First-principles data

Sc3Pd2Al3Si (P31m), neutral Pd_Sc, relative to the pure elements, supercell of 54 atoms / PET-OMat-S (machine-learned potential) / formation energy: 0.74 eV
RuFeP2 (Pmc2_1) / r2SCAN+rVV10 / density of states within about 0.4 eV of the Fermi level: 0.319 states/eV per atom / spin polarisation near the Fermi level: -42.58 % / largest spin moment on one atom: 0.483 μB
MgMnF4 (C2/c), (110) surface, 9.2 Å film / HSE06 / surface energy: 0.55 J/m2
MgZnSSe (P6_3mc) / r2SCAN / computed smallest direct gap: 2.579 eV
Mg7PdC4 (Amm2), intermediate pair / PET-OMat-S (machine-learned potential) / interaction energy of the pair (negative for attraction): -0.569 eV
NbCuAl (I4mm) / r2SCAN / lattice constant a: 2.885 Å / lattice constant c: 10.59 Å
Sc2ZrNiCu2AlGa2 (Amm2) / PBEsol (remark: doubtful: the cell and its end members may not have kept one structure) / energy of mixing from Sc2ZrNiCu2Al3 and Sc2ZrNiCu2Ga3 in the Amm2 structure: 2.728 meV/atom
VPt3S2Se6, Rh_Pt (site 3 of 3) in a sheet, doped with 11.1% rhodium / HISS (remark: doubtful) / ionization potential: 6.27 eV
Si2N2O (Cmc2_1) / r2SCAN / formation energy: -1.88 eV/atom [experimental value: formation enthalpy -925 kJ/mol (sinoite, 298.15 K)]
RhZn2Ga (0001) surface (P6_3/mmc), 15.8 Å thick / HSE06 / density of states within about 0.2 eV of the Fermi level: 0.406 states/eV per atom
TiMoCu (P4/nmm) / r2SCAN / density of states within about 0.4 eV of the Fermi level: 0.527 states/eV per atom
K2ZrF6 (010) surface (C2/c), 11.4 Å thick / PET-MAD-S 1.6 (machine-learned potential) / surface energy: 0.39 J/m2
Au3In3BiSb2 (P3m1), Hg_Au (next to 4 In and 4 Sb), 1-in-12 replacement / HISS / density of states within about 0.4 eV of the Fermi level: 0.341 states/eV per atom
LaRhCuZn (R3m), (11-20) surface, 8.5 Å film / MACE-MPA-0 (machine-learned potential) / surface energy: 0.98 J/m2
Si11C (P-4m2), neutral C vacancy, 48-atom cell, Si-rich / r2SCAN+D3(BJ)-ATM / formation energy: 2.34 eV
AlF3 (Pm-3m), Ga substituting for Al, 1 in 16 / TM (remark: doubtful: it includes the strain energy of another functional's geometry) / substitution energy: 4.09 eV
Hf3Mn2Fe (110) surface (P4/mmm), 8.8 Å thick / PBEsol+DMFT / computed band gap: 0.00 eV
Fe5Al6 (Immm) / PBEsol / bulk modulus: 151 GPa
ScRh2CoB (P4/mmm) / r2SCAN / density of states within about 0.4 eV of the Fermi level: 0.294 states/eV per atom / spin polarisation near the Fermi level: -65.93 % / largest spin moment on one atom: 1.198 μB
fergusonite GdTaO4 (C2/c), La_Ta, 1-in-4 replacement / HISS / computed widest gap near the Fermi level: 3.346 eV / computed gap between filled and empty levels: 2.627 eV / net spin moment of the cell: 26 μB / largest spin moment on one atom: 6.929 μB
Ta2NbMo2S10 (Cm), 2D sheet, layer count 1 / vdW-DF / work function: 6.06 eV
Mg4Rh8Al3Si (Pm-3m) / MS-B86bl (remark: doubtful: it includes the strain energy of another functional's geometry) / formation energy: -0.86 eV/atom
AgCdGaTe3 (Cm), (010) surface, 6.7 Å film / rMS-RPBEl (remark: doubtful: it includes the strain energy of another functional's geometry) / surface energy: 0.15 J/m2
Au3In5Sn (P3m1), neutral Au_In (site 1 of 5), relative to the pure elements, supercell of 36 atoms / PBEsol / formation energy: 0.39 eV